Within Ziman's formula (on r2SCAN's electron-phonon coupling, with PBEsol's spin-orbit correction), Lu<sub>4</sub>Sb<sub>3</sub>Se [Cmmm] (spin-orbit: if heavy) is found to have a relative increase in electron-phonon resistivity with temperature at 300 K in r²SCAN (spin-orbit correction included, if any) of 0.348 % per K.

HgGe<sub>3</sub>Si<sub>4</sub>As<sub>2</sub> [P-3m1] was studied in G0W0 with spin-orbit coupling, where its calculated band-gap energy equals 0.93 eV.

Within r2SCAN+rVV10, with independent particles, Hf<sub>5</sub>Se<sub>8</sub> [C2/m] is found to have an imaginary part of the film's refractive index at 193 nm of 1.78, a film RI at 193 nm of 2.50 and a thickness for OD 3 at 193 nm of 58 nm.

The (211) surface of cubic perovskite BaNbO3 [Pm-3m] was studied in r²SCAN, where its E<sub>surf</sub> equals 1.49 J m⁻².

Hf<sub>2</sub>TiIr<sub>3</sub>Bi<sub>2</sub>Sb [I-4m2] was studied in r²SCAN, where its net magnetic moment μ equals 0.00 μB per atom.

Cu<sub>2</sub>NiSnO<sub>4</sub> [P2/m] was studied in r2SCAN+U, where its modulus of rigidity equals 50 GPa and its tensile modulus equals 135 GPa.

Within r²SCAN, a (0001)-oriented surface of ScNb<sub>3</sub>O<sub>6</sub> [P6<sub>3</sub>22] (remark: may be polar) is found to have an E<sub>surf</sub> of 2.28 J m⁻².

Sc<sub>2</sub>Cd<sub>2</sub>O [P4/nmm] was studied in r2SCAN+rVV10, where its compression modulus equals 80 GPa.